First-principles data

ordered HgBr$_{0.5}$Cl$_{0.5}$ [Pnma] / DFT (r2SCAN) / net moment 0.00 μB per atom
CsCl-type HoZn / PBEsol, quasi-harmonic to first order / mean linear thermal expansion at 300 K by PBEsol 11.6 10⁻⁶/K / mean linear thermal expansion from 300 to 1000 K by PBEsol 11.8 10⁻⁶/K / mean Grüneisen parameter at 300 K by PBEsol 1.21
Ba$_7$B$_{16}$O$_{31}$ [C2] / DFT (r2SCAN) / volume 13.8 Å³ per atom
YGaS$_2$ [R3m] / G0W0@r2SCAN, before the exciton / calculated band gap by G0W0, before the exciton 2.20 eV